Calculated properties

| Crystal | Symmetry | Method | Remark | Mixing enthalpy with respect to Immm Ti2O3 and Immm Ti2S3 [meV/atom] |
|---|---|---|---|---|
| Ti4S3O3 | C2 | AM05+U | doubtful: it includes the strain energy of another functional's geometry | 109.8 |